Calculated properties

antiperovskite Sr3SnO, +2.4% biaxial strain in the (001) plane
functional: r²SCAN
minimum optical phonon frequency ω_min at the Γ point (imaginary modes negative): 75.96 1/cm